Calculations on the reaction SiH3* → SiH2* + H* (decomposition of an adsorbed fragment; the group's H moves to a surface Si atom that is three or more bonds from its site, and its Si atom bonds to a surface Si atom that is two bonds from its site) at the two atoms of one dimer (Si-SiH3 and Si-H) on otherwise bare Si(001)-(2×1) (lateral cell area of 2.36 nm²) with transition-state theory on rev-vdW-DF2//r2SCAN+rVV10 (remark: r2SCAN+rVV10 missed its lab check on barriers; a bare dimer is flat rather than buckled in some state; a spin crossing wasn't calculated) yield a log10 of the rate constant of crossing the barrier in s⁻¹ (400 °C) of 5.6, a log10 of the rate constant of crossing the barrier in s⁻¹ (600 °C) of 7.2 and a log10 of the rate constant of crossing the barrier in s⁻¹ (800 °C) of 8.2.